Simulation summary

r2SCAN, for its lowest face gives orthorhombic TbAsTe (space group Pnma, no. 62) a surface energy of 0.22 J/m² and a work function of 5.70 eV. r2SCAN+D4, for its lowest face predicts that beta-As2Te3 (space group R-3m) has a surface energy of 0.15 J/m² and an ionisation energy of the face of 4.97 eV. r2SCAN, for its lowest face gives hexagonal Ba5Bi3 (space group P63/mcm, no. 193) a surface energy of 0.40 J/m² and a work function of 1.57 eV. r2SCAN+rVV10, for its lowest face predicts that monoclinic Mn2NbS6 (space group C2/m, no. 12) has a surface energy of 0.17 J/m² and a work function of 5.50 eV. r2SCAN+rVV10, for its lowest face gives hexagonal ZrNiAl (space group P-62m, no. 189) a surface energy of 2.21 J/m² and a work function of 4.28 eV. r2SCAN, for its lowest face gives tetragonal Zr2MoIn (space group P4/mmm, no. 123) a surface energy of 1.47 J/m² and a work function of 3.63 eV. r2SCAN, for its lowest face gives triclinic copper tungstate (space group P-1, no. 2) a surface energy of 0.43 J/m² and an ionisation energy of the face of 6.93 eV. r2SCAN+U, for its lowest face gives Cs2CoO3 (space group Cmce) a surface energy of 0.14 J/m² and an ionisation energy of the face of 3.31 eV.